Ca2MgPAs (Cmc21), (010) biaxial strain, ε = +0.8% by r²SCAN → longest Mg–X distance (X = first-shell neighbor) 2.745 Å, perpendicular strain ε_⊥ along the (010) normal -0.553 %